DFT results

When RuCp2 adsorbed on bare monoclinic HfO2(001) (coverage 0.95 per nm², intact) is calculated with HSE06-D3//r2SCAN+rVV10 (remark: not checked against measurements; the surface is metastable, as it has a lower form; a bond of the surface opens), the adsorption energy (negative if bound) is -1.43 eV.
When WCl6 adsorbed on OH-terminated amorphous SiO2 (4.1 OH nm⁻²) (coverage 0.69 per nm², intact) is calculated with ωB97M-V//r2SCAN+rVV10 (remark: the same calculation in r2SCAN+rVV10 missed its lab check; one small patch, and a learned potential made the glass; the surface is metastable, as it has a lower form), the adsorption energy (negative if bound) is -0.85 eV.
We ran r2SCAN+rVV10 on Al(NMe2)3 adsorbed on bare Si(100), with buckled dimers (p(2×2)) (coverage 0.85 per nm², intact) (remark: this method missed its lab check; counts from the monomer, though the vapour can be largely dimers) and found that its adsorption energy (negative if bound) is -3.94 eV.
When BH3 adsorbed on Mo(110) precovered with 5.3 Cl per nm² (1.12 nm² cell) is calculated with r2SCAN+rVV10//rev-vdW-DF2 (remark: the same calculation in rev-vdW-DF2 missed its lab check on clean surfaces), the adsorption energy E_ads (negative = bound) is -2.58 eV and the E_ads − E_ads(clean surface), positive if weaker is 0.60 eV.
We ran RPBE-D3//r2SCAN+rVV10 on Cl2 adsorbed on chlorinated rutile TiO2(110), with 2.6 terminal Cl and 2.6 bridging Cl per nm² (coverage 0.87 per nm², intact) (remark: not checked against measurements; depends on the slab's thickness) and found that its adsorption energy (negative if bound) is -0.48 eV.
When SiH3N(C(CH3)(NCH(CH3)2))(CH(CH3)2) adsorbed on Ni-terminated δ-Ni2Si(100) (axes b < a < c) is calculated with rev-vdW-DF2 (remark: this method missed its lab check), the adsorption energy E_ads (negative = bound) is -2.77 eV and the formation energy relative to CH4(g), NH3(g), SiH4(g) and H2(g) is 3.71 eV.
We ran r2SCAN+rVV10//rev-vdW-DF2 on cyclo[C(CHCH2)CHCHCHCHCH] adsorbed on Ru(10-11) (remark: the same calculation in rev-vdW-DF2 missed its lab check) and found that its adsorption energy E_ads (negative = bound) is -4.58 eV and its formation energy with CH4(g) and H2(g) as reference states is 5.55 eV.
When benzaldehyde adsorbed on amorphous Al2O3 with 7.2 OH per nm² (coverage 0.90 per nm², intact) is calculated with HSE06-D3//r2SCAN+rVV10 (remark: not checked against measurements; one small patch, and a learned potential made the glass; the surface is metastable, as it has a lower form), the adsorption energy (negative if bound) is -1.21 eV.